[DFT-r2SCAN] monoclinic ZrO2 (P21/c) alloyed with Sn at 6.25% of the metal sites, clamped to the polar phase's (111) plane at 0% biaxial strain, in its own lowest orientation, one quasi-random Zr30Sn2O64 cell (remark: not checked against measurements; the monoclinic phase is strongly distorted): energy relative to the polar Pca21 film = 12.6 meV per formula unit
[DFT-PBEsol] tetragonal (P42/nmc) Hf0.5Zr0.5O2 with Ti on 12.5% of the cation sites, clamped to the polar phase's (001) plane at +2% biaxial strain, in its own lowest orientation, one quasi-random Hf14Zr14Ti4O64 cell (remark: the same calculation in r2SCAN+rVV10 missed its lab check; the tetragonal cell is distorted, and is tetragonal only on average): energy relative to the polar Pca21 film = 1.0 meV per formula unit
[r2SCAN+rVV10] Ga-substituted m-phase ZrO2 (P21/c) with a Ga cation fraction of 6.25% and a compensating O-vacancy fraction of 1.56%, clamped to the polar phase's (001) plane at -1% biaxial strain, in its own lowest orientation, one quasi-random Zr30Ga2O63 cell (remark: not checked against measurements): energy relative to the polar Pca21 film = -19.7 meV per formula unit
[r2SCAN+rVV10] tetragonal (P42/nmc) ZrO2 with Al on 6.25% of the cation sites and Ta on 6.25% of the cation sites, clamped to the polar phase's (001) plane at -2% biaxial strain, in its own lowest orientation, one quasi-random Zr28Al2Ta2O64 cell (remark: this method missed its lab check): energy relative to the polar Pca21 film = 4.7 meV per formula unit
[DFT (LDA)] ZrO2 in the antipolar Pbca structure with a cation-site Ti doping level of 12.5%, clamped to the polar phase's (111) plane at 0% biaxial strain, in its own lowest orientation, one quasi-random Zr28Ti4O64 cell (remark: not checked against measurements): energy relative to the polar Pca21 film = -9.2 meV per formula unit
[DFT-r2SCAN] P42/nmc tetragonal modification of ZrO2, clamped to the polar phase's (101) plane at -2% biaxial strain, in its own lowest orientation (remark: the same calculation in r2SCAN+rVV10 missed its lab check): energy relative to the polar Pca21 film = 29.0 meV per formula unit
[HSE06 on r2SCAN+rVV10 geometries] Ga-substituted m-phase ZrO2 (P21/c) with a Ga cation fraction of 12.5% and a compensating O-vacancy fraction of 3.12%, clamped to the polar phase's (111) plane at 0% biaxial strain, in its own lowest orientation, one quasi-random Zr28Ga4O62 cell (remark: not checked against measurements; the polar phase is strongly distorted; the monoclinic phase is strongly distorted): energy relative to the polar Pca21 film = 3.7 meV per formula unit
[HSE06 on r2SCAN+rVV10 geometries] antipolar orthorhombic (Pbca) ZrO2 doped with 6.25 cat.% Sr, charge-compensated by oxygen vacancies on 3.12% of the O sites, clamped to the polar phase's (111) plane at 0% biaxial strain, in its own lowest orientation, one quasi-random Zr30Sr2O62 cell (remark: not checked against measurements): energy relative to the polar Pca21 film = -17.5 meV per formula unit
[DFT (LDA)] polar orthorhombic (Pca21) Hf0.5Zr0.5O2 with Sr on 6.25% of the cation sites and compensating vacancies on 3.12% of the O sites, clamped to the polar phase's (001) plane at +2% biaxial strain, in its own lowest orientation, one quasi-random Hf15Zr15Sr2O62 cell (remark: not checked against measurements): energy relative to the polar Pca21 film = -17.8 meV per formula unit
[DFT-r2SCAN] monoclinic Hf0.5Zr0.5O2 (P21/c) alloyed with Sn at 6.25% of the metal sites, clamped to the polar phase's (001) plane at 0% biaxial strain, in its own lowest orientation, one quasi-random Hf15Zr15Sn2O64 cell (remark: not checked against measurements): energy relative to the polar Pca21 film = -41.2 meV per formula unit
[DFT-r2SCAN] tetragonal (P42/nmc) phase of HfO2 doped with Sc on 12.5% of cation sites, with 3.12% of the O sites vacant for charge compensation, clamped to the polar phase's (111) plane at +2% biaxial strain, in its own lowest orientation, one quasi-random Hf28Sc4O62 cell (remark: the same calculation in r2SCAN+rVV10 missed its lab check; the tetragonal cell is distorted, and is tetragonal only on average): energy relative to the polar Pca21 film = -5.2 meV per formula unit
[DFT (LDA)] Y-substituted m-phase Hf0.5Zr0.5O2 (P21/c) with an Y cation fraction of 12.5% and a compensating O-vacancy fraction of 3.12%, clamped to the polar phase's (001) plane at +2% biaxial strain, in its own lowest orientation, one quasi-random Hf14Zr14Y4O62 cell (remark: not checked against measurements): energy relative to the polar Pca21 film = -46.9 meV per formula unit